Calculated properties

[PBEsol] LaMnNP (space group P4/nmm), -1.5% biaxial strain in the (001) plane: average volume per atom = 14.2 Å³ per atom
[PBEsol] monoclinic CdMnTe2 (space group Cm), +2% biaxial strain in the (001) plane: average volume per atom = 32.4 Å³ per atom